DFT results

| crystal | case | method | remark | result |
|---|---|---|---|---|
| hydrogen-covered Si(001) with a (2×1) reconstruction | reaction GeH3SiH3(g) + H* → SiH3* + GeH4(g) (exchange with a surface group; the two bonds swap partners) at a surface Ge atom next to Ge, 2.36 nm² surface cell | HSE06-D3(BJ)//r²SCAN+rVV10 | not checked against measurements | activation barrier (from the adsorbed state) 2.26 eV; transition-state energy (relative to the separated reactants) 1.74 eV; reverse barrier (from the adsorbed products) 2.37 eV; overall barrier (largest rise from any state to a later one, desorption included) 2.26 eV |
| Cl-covered Si(001)-2×1, strained by +1.5% in its plane | reaction Sn (second layer) + Si (top layer) → Sn (top layer) + Si (second layer) (direct exchange between the top two layers; the two bonded atoms swap places directly, with no adatom or vacancy to help), 2.44 nm² cell | r²SCAN+rVV10 | not checked against measurements | activation barrier 3.35 eV; reverse barrier 3.29 eV |
| Si(111) with a full layer of H, one on each top Si atom | etch step (*Si)2SiF2 + HF(g) + NH3(g) → (*Si)SiF3 + *SiH + NH3(g) (HF breaking the Si-Si back bond, with NH3 as the proton's relay; once the site has reacted with 1 HF), surface unit cell of 1.15 nm² | r²SCAN+rVV10 | this method missed its lab check on barriers | activation barrier (from an intermediate) 0.80 eV; transition-state energy (relative to the separated reactants) -0.35 eV; reverse barrier (from the adsorbed products) 1.11 eV; overall barrier (largest rise from any state to a later one, desorption included) 0.80 eV |
| β-Si3N4(0001) with 6.0 F and 6.0 NH per nm² | etch step (*N)2(*NH)SiF + HCl(g) → (*N)2SiClF···*NH2 (HCl adding across the Si-N back bond (to *NH)), 1.50 nm² cell | HSE06-D3(BJ)//r²SCAN+rVV10 with a ωB97M-V cluster correction | r2SCAN+rVV10 missed its lab check on barriers | activation barrier (from the adsorbed state) 1.39 eV; transition-state energy (relative to the separated reactants) 1.13 eV; reverse barrier 0.27 eV; overall barrier (largest rise from any state to a later one) 1.39 eV |
| amorphous Al₂O₃ surface bearing 7.2 OH groups per nm² | reaction C3H9Si* + H2 → C3H10Si + H* at a full inhibitor layer of (diethylamino)trimethylsilane (bound by SiMe3(NEt2) + H* → SiC3H9* + C4H11N; 2.7 per nm²), 1.11 nm² surface unit cell | optB88-vdW//r²SCAN+rVV10 | r2SCAN+rVV10 missed its lab check on layers' densities and losses; one patch of a glass that a learned potential made; the slab has a lower form | activation barrier (from the adsorbed state) 2.27 eV; transition-state energy (relative to the separated reactants) 2.19 eV; reaction energy (from the separated reactants to the adsorbed products) 1.05 eV; reaction energy (from the separated reactants to the separated products) 1.52 eV; desorption energy of the gaseous product 0.47 eV |
| AlN(0001) slab in which three of every four top aluminum atoms carry NH₂ and the fourth carries NH₃ | reaction NH2* + aniline → NHPh* + NH3, 1.00 nm² surface unit cell | HSE06-D3(BJ)//r²SCAN+rVV10 | r2SCAN+rVV10 missed its lab check on barriers; a higher saddle may lie on the way; the polar slab has an unscreened field; the saddle may be that of another motion | activation barrier (from the adsorbed state) 1.92 eV; transition-state energy (relative to the separated reactants) 1.27 eV |
| bare Ge(100)-p(2×2), buckled-dimer reconstruction | reaction Hf(NMe2)4 → Hf(NMe2)3* + NMe2* (dissociative adsorption), surface cell area 1.28 nm² | rev-vdW-DF2//r²SCAN+rVV10 | r2SCAN+rVV10 missed its lab check on barriers | activation barrier (from the adsorbed state) 0.46 eV; transition-state energy (relative to the separated reactants) -1.79 eV; reverse barrier 0.14 eV |
| amorphous InGaZnO₄ with 6.9 OH groups per square nanometer | reaction O-H* + O-SiH3* → (O)2SiH2* + H2 (later ligand exchange; following O-H* + SiH3(NiPr2) → O-SiH3* + HNiPr2; the grafted Si is bonded to one O of the surface), surface cell area 1.16 nm² | rev-vdW-DF2//r²SCAN+rVV10 | r2SCAN+rVV10 missed its lab check on barriers; a higher saddle may lie on the way; may be largely strain; one patch of a glass that a learned potential made | activation barrier 1.18 eV; reverse barrier (from the adsorbed products) 1.90 eV |
| amorphous SiO2 with 4.1 OH per nm² | reaction C2H3O2* + H* → AcOH at a full inhibitor layer of acetic acid (bound by AcOH + OH* → C2H3O2* + H2O; 3.4 per nm²), 1.45 nm² cell | rev-vdW-DF2//r²SCAN+rVV10 | r2SCAN+rVV10 missed its lab check on layers' densities and losses; one patch of a glass that a learned potential made; the slab has a lower form | activation barrier 1.37 eV; reaction energy (to the adsorbed products) 0.70 eV; reaction energy (to the separated products) 1.41 eV; desorption energy of the gaseous product 0.72 eV |
| amorphous Ta₂O₅ surface bearing 4.7 OH groups per nm² | reaction O-H* + Ru(dmpd)2 → O-Ru(dmpd)* + Hdmpd (Ru(dmpd)2 = bis(2,4-dimethylpentadienyl)ruthenium), 1.27 nm² surface unit cell | r²SCAN+rVV10 | this method missed its lab check on barriers; a higher saddle may lie on the way; one patch of a glass that a learned potential made; the slab has a lower form | activation barrier (from the adsorbed state) 0.60 eV; transition-state energy (relative to the separated reactants) -0.80 eV |
| clean Ge(001)-2×1, with its top layer of Sb | reaction 2 Sb (top layer) → Sb2(g) + a dimer vacancy (desorption of a group V dimer) at the two atoms of one dimer (bare Sb and bare Sb), 2.56 nm² cell | HSE06-D3(BJ)//r²SCAN+rVV10 | not checked against measurements; for the first to leave a perfect terrace; no saddle was found | activation barrier 5.92 eV |
| m-HfO₂(1̄11) surface with mixed hydroxylation, 2.3 bridging and 2.3 terminal OH per nm² | reaction O-Hf(MeCp)2(OMe)* + H2O → O-Hf(MeCp)2(OH)* + MeOH (co-reactant's ligand exchange; following O-H* + Hf(MeCp)2Me(OMe) → O-Hf(MeCp)2(OMe)* + CH4; the grafted Hf is bonded to one O of the surface), surface cell area 1.31 nm² | rev-vdW-DF2//r²SCAN+rVV10 | r2SCAN+rVV10 missed its lab check on barriers; a higher saddle may lie on the way; the barrier may be largely the molecule's release from another site | activation barrier (from the adsorbed state) 1.48 eV; transition-state energy (relative to the separated reactants) 0.38 eV; reverse barrier (from the adsorbed products) 0.86 eV |
| clean (111) surface of copper | reaction C6H6 → C6H5* + H* (by C-H scission), 0.88 nm² surface unit cell | r²SCAN+rVV10 | this method missed its lab check on barriers | activation barrier (from the adsorbed state) 1.57 eV; transition-state energy (relative to the separated reactants) 0.78 eV |
| amorphous-phase ZrO₂ | reaction Zr-O + H2O → Zr-OH + H-O of one molecule with one Zr-O bond, scission of a representative 2.05 Å bond, with 6 O around the attacked zirconium and 3 Zr around the leaving oxygen, whose other bonds lie 99° and 125° from it | rev-vdW-DF2 on r²SCAN+rVV10 geometries | barely checked against measurements; a learned potential made the glass; other bonds change too; probably about 0.2 eV too low, to judge by coupled cluster on molecules; the search is unsure in glasses with a metal; includes the molecule's move from another atom, where it may react more easily; the attacked bond doesn't fully break | activation barrier (from the molecule's lowest state beside the bond) 0.89 eV |
| H/GaN(0001), with the reaction site excluded from the H coverage | reaction InCH3(g) + NH2* → NH(InH(CH3))* (insertion in a surface bond) at a surface Ga atom, θ_H = 0.75 ML, neighbouring Ga site occupied by H, cell area 1.05 nm² | HSE06-D3(BJ)//r²SCAN+rVV10 | not checked against measurements; the surface rearranged as it relaxed | activation barrier (from the adsorbed state) 3.13 eV; transition-state energy (relative to the separated reactants) 0.32 eV; reverse barrier 1.84 eV |
| clean (110) surface of molybdenum | reaction Hacac → C5H7O2* + H* (by C-H scission; Hacac = acetylacetone (enol)), 1.12 nm² surface unit cell | r²SCAN+rVV10 | this method missed its lab check on barriers | activation barrier (from the adsorbed state) 0.21 eV; transition-state energy (relative to the separated reactants) -2.71 eV |